{"compound": "tetragonal SrCaZr2O6", "space_group": "I-42m, No. 121", "method": "MACE-MPA-0+D3(BJ) (machine-learned potential)", "V/N [Å³ per atom]": 13.8}